{"formula": "low-density a-InGaZnO4 (ρ = 5.53 g/cm³)", "case": "H atom (neighbours Ga at 1.65 Å (which has 3 O), Zn at 1.75 Å (3 O); nearest O at 2.69 and 2.75 Å; H at 2.27 Å) at an O vacancy holding two H (charge +1; as two H on metals; the missing O was bonded to 2 In, 1 Ga and 1 Zn; nearest metals Ga at 1.7 Å, Zn at 2.0 Å, In at 2.6 Å, In at 2.9 Å and Ga at 3.1 Å)", "xc": "r2SCAN meta-GGA", "remark": "a learned potential made the glass; the structure isn't a minimum in HSE06; this form is never the stable one in HSE06", "isotropic hyperfine coupling a_iso(¹H) [MHz]": 40.2, "¹H HFCC (smallest-magnitude principal component) [MHz]": 35.6, "¹H A-tensor principal value (middle by absolute value) [MHz]": 36.7, "¹H hyperfine interaction along the principal axis of strongest coupling [MHz]": 48.2}